## Ru3IrNi2Al6 (space group P4mm, tetragonal), Zn_Ni (site 2 of 2), 1 in 4
DFT (PBEsol) results
lattice parameter a: 4.184 Å
c lattice constant: 8.911 Å
mean dopant–neighbour distance over the 8 closest atoms: 2.649 Å
relative change in mean atomic volume: 1.550 %

## stumpflite (PtSb), Ga_Pt, 1 in 16
DFT (PBE) results
lattice parameter a: 4.243 Å
c lattice constant: 5.542 Å
mean dopant–neighbour distance over the 8 closest atoms: 2.838 Å
relative change in mean atomic volume: 0.835 %

## WMo2AlN4 (space group Cm, monoclinic)
DFT (PBE) results
lattice parameter a: 12.32 Å
b-axis lattice constant: 3.087 Å
c lattice constant: 5.850 Å
ρ_calc: 7.607 g/cm^3
average nearest-neighbor distance ⟨dNN⟩: 1.940 Å
cell angle beta (conventional cell): 115.8 degrees

## body-centered cubic Au
DFT (PBE) results
lattice parameter a: 3.298 Å
ρ_calc: 18.23 g/cm^3
average nearest-neighbor distance ⟨dNN⟩: 2.857 Å
shortest interatomic distance: 2.857 Å
expt.: Au (ccp, Fm-3m): density 19.32 g/cm³ (293 K)

## delafossite PdCoO2 (space group R-3m), Fe substituting for Co, 14.3% Fe
DFT-LDA results
lattice parameter a: 2.788 Å
c lattice constant: 17.52 Å
mean dopant–neighbour distance over the 6 closest atoms: 1.876 Å
relative change in mean atomic volume: 0.210 %

## Pb2TeS (space group R-3m)
DFT (PBE) results
lattice parameter a: 4.441 Å
c lattice constant: 21.78 Å
ρ_calc: 7.687 g/cm^3
average nearest-neighbor distance ⟨dNN⟩: 3.092 Å
shortest interatomic distance: 3.038 Å

## GaAlO3 (space group Cm, monoclinic), P_O (next to 1 Al and 2 Ga), 5.56% P
DFT (PBEsol) results
lattice parameter a: 12.44 Å
b-axis lattice constant: 3.057 Å
c lattice constant: 5.722 Å
mean dopant–neighbour distance over the 3 closest atoms: 2.193 Å
relative change in mean atomic volume: 5.692 %

## GeSb2Se4 (space group R3m)
rev-vdW-DF2 results
lattice parameter a: 4.014 Å
c lattice constant: 39.14 Å
ρ_calc: 5.763 g/cm^3
average nearest-neighbor distance ⟨dNN⟩: 2.782 Å
mean layer spacing: 13.05 Å

## Bi2FeAlO6 (space group R3), Sn substituting for Bi (site 1 of 2), 1 in 8
DFT (PBEsol) results
remark: not the ground state
lattice parameter a: 5.445 Å
c lattice constant: 13.60 Å
mean dopant–neighbour distance over the 6 closest atoms: 2.150 Å
relative change in mean atomic volume: -0.766 %

## LaSe, thin (001)-oriented layer, about 9 Å thick
DFT (PBE) results
lattice parameter a: 4.316 Å
average nearest-neighbor distance ⟨dNN⟩: 2.966 Å
thickness between the outermost atoms: 6.432 Å

## Cd2MnS3 (space group P3m1, trigonal), P_S (next to 3 Cd and 1 Mn), 1 in 12
DFT (PBE) results
remark: not the ground state
lattice parameter a: 4.124 Å
c lattice constant: 9.984 Å
mean dopant–neighbour distance over the 4 closest atoms: 2.453 Å
relative change in mean atomic volume: -0.580 %

## wurtzite GeC (space group P63mc)
DFT (PBE) results
lattice parameter a: 3.248 Å
c lattice constant: 5.345 Å